MACE-MPA-0 (machine-learned potential) predicts that C replacing N (C_{N}) in pyrite-type GeN2 (Pa-3) (1 in every 16 substituted) has a substitutional energy of 0.56 eV.
PBEsol gives Pb replacing Al (Pb_{Al}) (site 1 of 2) in Al2In4P3As3 (P3m1) (1 in every 8 substituted) a substitutional energy of 1.62 eV.